Simulation summary

Crystal	Symmetry	Case	Theory	Remark	Result
Ba2AlTaO6	Fm-3m	-	HSE06	-	net spin moment 0.00 μB per atom
Ba2Y2O5	C2/m	-	r2SCAN with the gap of HSE06, with independent particles	-	thin-film extinction coefficient (k) at λ = 193 nm 0.36; real part of the film's complex refractive index at 193 nm 2.53
KPbTiTaS6	P21/m	-	a learned potential, on a structure that the potential relaxed and DFT didn't	-	equilibrium volume V0 from ML force field relaxation only (no DFT relaxation) 21.88 Å³/atom; energy of formation ΔEf from a machine-learned interatomic potential at the geometry optimized with that potential rather than DFT -1.152 eV/atom; ΔE_MLIP vs. competing phases (MLIP-relaxed, not DFT-relaxed) 6 meV atom⁻¹
K2ZnMo2O8	P-4	-	HSE06	-	calculated bandgap 5.43 eV
Mg2CdIn6Ge3P12	I222	-	r2SCAN	-	average volume per atom 23.9 Å³/atom
ZrOS	P213	-	G₀W₀@r2SCAN	-	n-type Fermi surface complexity factor Nv*K* from G0W0 4.5; G0W0 electron effective mass along the lightest direction 1.18 m_e; G₀W₀ conduction-band effective mass in the heavy-mass direction 1.18 m_e; assured electron complexity factor (G0W0) 4.5; assured m*_DOS,e (G₀W₀) 3.19 m_e
Be6PN3	Ia-3	-	r2SCAN	-	density 2.43 g/cm³; energy relative to competing phases 277 meV atom⁻¹; E_coh per atom 4.77 eV/atom
CaLaO2	I41/amd	-	r2SCAN	-	minimum plasma energy over polarizations 4.41 eV; ratio of the second-largest to the largest principal plasma energy 1; planar-surface αs 35 %; T_vis (daylight, 10 nm thick film) 91 %; −ε1/ε2 at 633 nm 4.01; reflectivity R(λ = 633 nm) 81 %
W2FeB2	Immm	-	r2SCAN	the magnetic order is undecided	largest site-resolved magnetic moment 1.61 μB; net magnetization 0.00 T; magnitude of the spin polarisation of the Fermi-level density of states 0.00 %; energetic preference for ferromagnetism over the lowest-lying alternative ordering -2 meV per magnetic atom
ScWC2	P63/mmc	-	r2SCAN	-	spectral bandwidth of optical hyperbolicity 0.00 eV; CIELAB chroma C*ab 15; CIE L* 66; CIELAB a* 10; b* value -11; minimum plasma energy over polarizations 3.45 eV
RbInSb4	C2	(201) facet	r2SCAN+rVV10	-	surface energy γ 0.44 J/m²
Y6MgC3S4	R-3m	-	HSE06	-	calculated bandgap 0.68 eV
Mg2BeAl3	P63/mmc	-	r2SCAN	-	average volume per atom 16.7 Å³/atom
Ba2SrNi3O9	R-3c	temperature: 600, bands: hse06, carriers: electrons, doping: 19	strained cells' stresses (r2SCAN+U+rVV10)	-	longitudinal modulus used as AMSET input 202 GPa
VSbO5	P21/c	-	r2SCAN	-	B0 119 GPa
YNiB2	Pnma	-	r2SCAN	-	net spin moment 0.00 μB per atom
Bi2SnS4	Pnma	gap: own, wavelength: 365, period: 100, width: 30, height: 150	Meep, on r2SCAN	-	wire-grid polarisation extinction ratio for 365 nm light 49.1 dB; transmittance of the wire-grid polariser at a wavelength of 365 nm 60 %
Cs2(NO3)(N3)	Pmc21	-	HSE06	-	calculated bandgap 3.75 eV
Zr3NiRuRhIn3	P-6	(20-21) surface, no spin	r2SCAN	-	surface energy γ 1.62 J/m²
AcTa2O6	P4/mmm	-	r2SCAN+rVV10	-	net spin moment 0.00 μB per atom
hexagonal Sb2Te	P-3m1	-	Meep, on r2SCAN+D4	-	wire-grid polarisation extinction ratio for 248 nm light 14.6 dB; transmittance of the wire-grid polariser at a wavelength of 248 nm 41 %
ε-Cu3Sn	Pmmn	(001) facet	r2SCAN	-	surface energy γ 0.89 J/m²
NaAgCd2B2S6	P1	-	r2SCAN+rVV10	-	average volume per atom 19.8 Å³/atom
CdSeS	P213	(201) facet	r2SCAN+rVV10	-	surface energy γ 0.58 J/m²